ordered Cd0.5Zn0.5Te in P-4m2
functional: GW (G₀W₀@PBE)
theoretical smallest direct gap: 1.387 eV